| crystal | symmetry | system | theory | electron affinity [eV] |
|---|---|---|---|---|
| ordered ZnS0.2Se0.4Te0.4(11-20) surface | R3m | thickness t = 6.2 Å | DFT-PBE | 3.71 |
| In3AlN4 | P3m1 | (11-20) surface, 8.6 Å film | DFT-PBEsol | 4.77 |